Computed values

crystal & symmetry & case & theory & result \\
\hline
Zr2Nb3Fe7 & P-3m1 & - & PBEsol & mass density 8.45 g/cm³; decomposition energy (negative if stable) 49 meV atom⁻¹; DOS at the Fermi level 0.99 per eV per atom \\
Bi2CrS6Sb & P21/m, monoclinic & - & r2SCAN+rVV10 & mass density 5.56 g/cm³; decomposition energy (negative if stable) 30 meV atom⁻¹; energy of cohesion 3.56 eV/atom \\
O6RhSbTe & P1, triclinic & - & r2SCAN+rVV10 & mass density 6.12 g/cm³; decomposition energy (negative if stable) 118 meV atom⁻¹; energy of cohesion 4.30 eV/atom \\
La2NiO5 & Cccm, orthorhombic & - & r2SCAN+U & mass density 6.79 g/cm³; decomposition energy (negative if stable) 151 meV atom⁻¹; DOS at the Fermi level 0.33 per eV per atom \\
Au4S & Pm, monoclinic & NM calculation & r2SCAN+rVV10 & mass density 13.61 g/cm³; energy of cohesion 3.60 eV/atom; DOS at the Fermi level 0.237 per eV per atom \\
Mn3O5Y & R-3m, rhombohedral & - & r2SCAN & mass density 4.81 g/cm³; decomposition energy (negative if stable) 27 meV atom⁻¹; energy of cohesion 5.62 eV/atom \\
Al2CoSi & P21/m, monoclinic & - & r2SCAN & mass density 4.39 g/cm³; decomposition energy (negative if stable) 21 meV atom⁻¹; energy of cohesion 4.48 eV/atom; DOS at the Fermi level 0.26 per eV per atom \\
In2MoO3 & P1, triclinic & - & r2SCAN & mass density 6.79 g/cm³; decomposition energy (negative if stable) 36 meV atom⁻¹; energy of cohesion 4.70 eV/atom; DOS at the Fermi level 0.16 per eV per atom \\
Ge2Se4Ta & P1, triclinic & - & r2SCAN+rVV10 & mass density 6.68 g/cm³; decomposition energy (negative if stable) 76 meV atom⁻¹; energy of cohesion 4.36 eV/atom; DOS at the Fermi level 0.29 per eV per atom \\
CoSb2Te5 & P-3, trigonal & - & r2SCAN+rVV10 & mass density 6.47 g/cm³; decomposition energy (negative if stable) 47 meV atom⁻¹; energy of cohesion 2.99 eV/atom; DOS at the Fermi level 0.29 per eV per atom \\
O5Sn3Te & P2/m, monoclinic & - & r2SCAN+rVV10 & mass density 6.56 g/cm³; decomposition energy (negative if stable) 45 meV atom⁻¹; energy of cohesion 4.63 eV/atom; DOS at the Fermi level 0.07 per eV per atom \\
ordered Sc0.25In0.75N & P63mc, hexagonal & - & r2SCAN & mass density 6.05 g/cm³; decomposition energy (negative if stable) 80 meV atom⁻¹; energy of cohesion 4.34 eV/atom \\
CrGa2Ni2 & Pmma, orthorhombic & - & r2SCAN & mass density 7.61 g/cm³; decomposition energy (negative if stable) 93 meV atom⁻¹; energy of cohesion 3.92 eV/atom; DOS at the Fermi level 0.55 per eV per atom \\
CMo3Ta3 & P4/mmm, tetragonal & - & r2SCAN & mass density 13.40 g/cm³; decomposition energy (negative if stable) 46 meV atom⁻¹; DOS at the Fermi level 0.44 per eV per atom \\
AgC3Zn5 & P-1, triclinic & - & r2SCAN & mass density 6.41 g/cm³; decomposition energy (negative if stable) 64 meV atom⁻¹; energy of cohesion 3.63 eV/atom; DOS at the Fermi level 0.18 per eV per atom \\
AgCrVO4 & P1 & - & r2SCAN+U & mass density 4.81 g/cm³; decomposition energy (negative if stable) 172 meV atom⁻¹ \\
ordered W0.5Mo0.5N2 & P1, triclinic & - & r2SCAN & mass density 6.08 g/cm³; energy of cohesion 5.82 eV/atom; DOS at the Fermi level 0.02 per eV per atom \\
LiSrCuO2 & P-1 & - & r2SCAN & mass density 4.64 g/cm³; decomposition energy (negative if stable) 90 meV atom⁻¹; energy of cohesion 4.48 eV/atom \\
N2SnZn & Pmc21, orthorhombic & - & r2SCAN+rVV10 & mass density 6.61 g/cm³; decomposition energy (negative if stable) -107 meV atom⁻¹; energy of cohesion 3.84 eV/atom \\
PSe3Y & P63/m, hexagonal & - & r2SCAN+rVV10 & mass density 5.62 g/cm³; decomposition energy (negative if stable) 135 meV atom⁻¹; energy of cohesion 4.22 eV/atom \\
AuSi & Cmcm, orthorhombic & NM calculation & r2SCAN & mass density 9.62 g/cm³; energy of cohesion 3.98 eV/atom; DOS at the Fermi level 0.345 per eV per atom \\
O6Pb2Ti & Pca21, orthorhombic & NM calculation & r2SCAN+rVV10 & mass density 8.46 g/cm³; energy of cohesion 4.93 eV/atom \\
V3Fe5Zn2 & P4/mmm & - & r2SCAN & mass density 7.31 g/cm³; decomposition energy (negative if stable) 39 meV atom⁻¹; energy of cohesion 4.11 eV/atom; DOS at the Fermi level 0.42 per eV per atom \\
Au2Mn2Te & Cmcm, orthorhombic & - & r2SCAN+rVV10 & mass density 9.73 g/cm³; decomposition energy (negative if stable) 229 meV atom⁻¹; energy of cohesion 3.59 eV/atom; DOS at the Fermi level 0.26 per eV per atom \\